formula & symmetry & theory & wavelength (dip in reflectance) [nm] & reflectance (dip in reflectance) [%] \\
\hline
Zr3Ta3N & Fd-3m, cubic & DFT-r2SCAN & 580 & 52 \\
La4Pd5Au2 & P2/m & DFT-r2SCAN & 540 & 40 \\
HfZr5Ga3 & P63/mcm, hexagonal & DFT-r2SCAN & 610 & 49 \\
Rh2ZrSb & P63/mmc, hexagonal & DFT-r2SCAN & 600 & 38 \\
La3Mg3Pt2Cu & P-62m & DFT-r2SCAN & 400 & 38 \\
NbZnGa & P4/nmm & DFT-r2SCAN & 480 & 47 \\
Ca5Mg2Ni2 & Cmce, orthorhombic & DFT-r2SCAN & 490 & 54 \\
MgAg6Ga & P4/mmm, tetragonal & DFT-r2SCAN & 410 & 54 \\
ZrRuRhGa & F-43m, cubic & DFT-r2SCAN & 460 & 40 \\
Mg3Cu2Ga4 & C2/m, monoclinic & DFT-r2SCAN & 750 & 63 \\
ZrSeI & Pmmn, orthorhombic & r2SCAN+rVV10 & 670 & 20 \\
CaCu4Zn4 & I4/m, tetragonal & DFT-r2SCAN & 410 & 42 \\
La2Bi2OS4F & P-4m2 & DFT-r2SCAN & 660 & 17 \\
Ca4Au3 & R-3m, rhombohedral & DFT-r2SCAN & 410 & 23 \\
As5Se8 & F-43m, cubic & r2SCAN+rVV10 & 600 & 38 \\
WRh2Zn & P4/mmm & DFT-r2SCAN & 520 & 55 \\
Hf2MoAl & Fm-3m, cubic & DFT-r2SCAN & 520 & 45 \\
CaMnN3 & Cmcm, orthorhombic & DFT-r2SCAN & 700 & 42 \\
MnFe2Rh & I-4m2, tetragonal & DFT-r2SCAN & 400 & 56 \\
LaMgSn & P63/mmc, hexagonal & DFT-r2SCAN & 480 & 45 \\
TaCu2Zn3 & P4/mmm & DFT-r2SCAN & 400 & 45 \\
La3Pd4Zn4 & C2/m, monoclinic & DFT-r2SCAN & 390 & 43 \\
YRuGeSi & P21/m & DFT-r2SCAN & 600 & 40 \\
Sr2AlRhO6 & Fm-3m, cubic & DFT-r2SCAN & 490 & 8 \\
HfTi2SnC & P4/mmm, tetragonal & DFT-r2SCAN & 460 & 42 \\
Ca2MgSn & P4/mmm, tetragonal & DFT-r2SCAN & 700 & 51 \\
Mn2PaO6 & I4/mmm, tetragonal & r2SCAN+U & 490 & 19 \\
YCo3Si7 & R-3c, rhombohedral & DFT-r2SCAN & 420 & 49 \\
Ti2InN & R-3m, rhombohedral & DFT-r2SCAN & 630 & 51 \\
Np2AsON & P3m1, trigonal & DFT-r2SCAN & 720 & 40 \\
Li2Mn2As2H & I4/mmm, tetragonal & DFT-r2SCAN & 530 & 27 \\
VS2 & P63mc, hexagonal & r2SCAN+rVV10 & 420 & 27 \\